First-principles data

cubic Hf2MoNi [Fm-3m] | r²SCAN | DOS(E_F): 0.48 per eV per atom
orthorhombic ZrAgInGa [Pmmm] | r²SCAN | DOS(E_F): 0.31 per eV per atom